Computed values

According to r²SCAN, MgPuN₂ in C2/m has a largest sphere-integrated spin magnetisation of 3.58 μ_B.
At the r²SCAN level, ordered Sr₀.₅Ca₀.₅N in C2/m shows a largest sphere-integrated spin magnetisation of 0.27 μ_B.
At the r2SCAN+rVV10 level, TaVSe₄ in C2/m shows a largest sphere-integrated spin magnetisation of 1.59 μ_B.
At the r2SCAN+rVV10 level, C₄H₁₂Cl₄FeP in P6₃mc shows a largest sphere-integrated spin magnetisation of 3.78 μ_B and an energy of the lowest competing magnetic order relative to the lowest altermagnetic order of -4.2 meV per magnetic atom.
At the r²SCAN level, HfNbMnFe in P4mm shows a largest sphere-integrated spin magnetisation of 1.23 μ_B.
At the r2SCAN+U level, CaCoPoO₅ in C2/c shows a largest sphere-integrated spin magnetisation of 2.44 μ_B.
According to r²SCAN, Rb3In3RuO8 in R-3m has a largest sphere-integrated spin magnetisation of 1.26 μ_B.
At the r²SCAN level, CoPd2Pt6 in P-6m2 shows a largest sphere-integrated spin magnetisation of 2.30 μ_B.
At the r²SCAN level, Nb₂CoAu in P4/mmm shows a largest sphere-integrated spin magnetisation of 1.53 μ_B.
At the r²SCAN level, ScCo6Ga6 in Immm shows a largest sphere-integrated spin magnetisation of 1.70 μ_B and an energy of the lowest competing magnetic order relative to the lowest altermagnetic order of -87 meV per magnetic atom.
At the r²SCAN level, CaIr₂O₆ in Pnma shows a largest sphere-integrated spin magnetisation of 0.58 μ_B and an energy of the lowest competing magnetic order relative to the lowest altermagnetic order of -6.6 meV per magnetic atom.
At the r2SCAN+U level, Cs₂RbCo₂F₇ in Imm2 shows a largest sphere-integrated spin magnetisation of 2.63 μ_B and an energy of the lowest competing magnetic order relative to the lowest altermagnetic order of -26 meV per magnetic atom.
According to r2SCAN+U, NaCaMn₂(HPO₄)₂(PO₄) in C2/c has a largest sphere-integrated spin magnetisation of 4.27 μ_B and an energy of the lowest competing magnetic order relative to the lowest altermagnetic order of -4.5 meV per magnetic atom.
At the r²SCAN level, ScUSe₃ in Cmcm shows a largest sphere-integrated spin magnetisation of 2.58 μ_B.
According to r2SCAN+U, α-MnB₂O₄ has a largest sphere-integrated spin magnetisation of 4.22 μ_B, a mean spin splitting ⟨ΔEs⟩ of the filled bands (topmost 1 eV) of 0.013 eV, a mean spin splitting ⟨ΔEs⟩ of the empty bands (lowest 1 eV) of 0.009 eV and an energy of the lowest competing magnetic order relative to the lowest altermagnetic order of 0.6 meV per magnetic atom.
At the r²SCAN level, Co2Rh5Ir2 in C2/m shows a largest sphere-integrated spin magnetisation of 2.06 μ_B.